{"formula": "monoclinic HfO2", "sg": "P21/c", "case": "Y on Hf's site next to interstitial Cu, charge -1, spin 1/2, about C1 symmetry, nucleus: Y with 7 O at 2.17 to 2.33 Å, part of the defect, 3.39 Å from the atom with the most spin", "xc": "r2SCAN on HSE06 geometries", "remark": "this charge is never the stable one", "N↑ − N↓ in the atom's Voronoi cell [electrons]": 0.000}
{"formula": "4H-SiC", "case": "Ta at an interstitial site (Ta_i), 4H polytype, charge +2, spin 1/2, about Cs symmetry, nucleus: C with 4 Si at 1.77 to 1.90 Å, 4.09 Å from the atom with the most spin, mean of 2 alike", "xc": "r2SCAN on HSE06 geometries", "N↑ − N↓ in the atom's Voronoi cell [electrons]": 0.011}